DFT results

* RuSi in Pm-3m, V migration by the vacancy mechanism, on Si's site, paired with a vacancy of Si: optB86b-vdW on r2SCAN geometries (remark: not checked against measurements; a moment differs between the k-meshes; activation energies built on it missed their lab check) barrier to long-range 3D migration 3.67 eV
* tantalum mononitride in P-6m2, No. 187, yttrium diffusion by exchange with a vacancy, occupying the Ta lattice site, associated with a missing Ta atom: RPBE on r2SCAN geometries (remark: not checked against measurements; activation energies built on it missed their lab check) migration barrier within the (001) plane 3.69 eV, upper limit on the migration energy for diffusion in all three dimensions 3.91 eV, energy of the highest solute–vacancy exchange transition state above the lowest-energy solute–vacancy pair 1.71 eV